Simulation summary

| crystal | symmetry | method | result |
|---|---|---|---|
| CuMnTaO6 | P42nm | r2SCAN+U | Cu-site Vzz 0.75 ×10²¹ V/m²; Cu quadrupolar asymmetry parameter ηQ 1; absolute value of the nuclear quadrupole coupling constant of copper 3.98 MHz; highest NQR transition frequency for Cu 2.30 MHz; Mn-site Vzz 0.75 ×10²¹ V/m²; Mn quadrupolar asymmetry parameter ηQ 0.64 |
| CaAu2Zn3 | P6/mmm | r2SCAN meta-GGA | Ca-site Vzz 3.15 ×10²¹ V/m²; Ca quadrupolar asymmetry parameter ηQ 0.00; absolute value of the nuclear quadrupole coupling constant of calcium 3.11 MHz; highest NQR transition frequency for Ca 0.667 MHz; Zn-site Vzz 6.34 ×10²¹ V/m²; Zn quadrupolar asymmetry parameter ηQ 0.55 |
| Ba3Ga2Ge4 | C2/m | r2SCAN meta-GGA | Ga-site Vzz 0.72 ×10²¹ V/m²; Ga quadrupolar asymmetry parameter ηQ 0.55; absolute value of the nuclear quadrupole coupling constant of gallium 2.96 MHz; highest NQR transition frequency for Ga 1.55 MHz |
| Ba5P2 | C2/c | r2SCAN+rVV10 | P-site Vzz -1.75 ×10²¹ V/m²; P quadrupolar asymmetry parameter ηQ 0.80 |
| Mo3Cr2MnB4 | Amm2 | r2SCAN meta-GGA | Cr-site Vzz 1.53 ×10²¹ V/m²; Cr quadrupolar asymmetry parameter ηQ 0.90; absolute value of the nuclear quadrupole coupling constant of chromium 5.54 MHz; highest NQR transition frequency for Cr 3.12 MHz; Mn-site Vzz 0.83 ×10²¹ V/m²; Mn quadrupolar asymmetry parameter ηQ 0.94 |
| ZrNb2N | P4/nmm | r2SCAN meta-GGA | Zr-site Vzz -6.32 ×10²¹ V/m²; Zr quadrupolar asymmetry parameter ηQ 0.00; absolute value of the nuclear quadrupole coupling constant of zirconium 26.9 MHz; highest NQR transition frequency for Zr 8.07 MHz; N-site Vzz -1.83 ×10²¹ V/m²; N quadrupolar asymmetry parameter ηQ 0.00 |
| BaSr2RhO6 | P21/c | r2SCAN meta-GGA | Ba-site Vzz -13.7 ×10²¹ V/m²; Ba quadrupolar asymmetry parameter ηQ 0.27; absolute value of the nuclear quadrupole coupling constant of barium 78.4 MHz; highest NQR transition frequency for Ba 39.7 MHz; Sr-site Vzz 6.15 ×10²¹ V/m²; Sr quadrupolar asymmetry parameter ηQ 0.98 |
| γ-MoC | P-6m2 | r2SCAN meta-GGA | Mo-site Vzz -8.01 ×10²¹ V/m²; Mo quadrupolar asymmetry parameter ηQ 0.00; absolute value of the nuclear quadrupole coupling constant of molybdenum 4.26 MHz; highest NQR transition frequency for Mo 1.28 MHz; C-site Vzz 0.10 ×10²¹ V/m²; C quadrupolar asymmetry parameter ηQ 0.00 |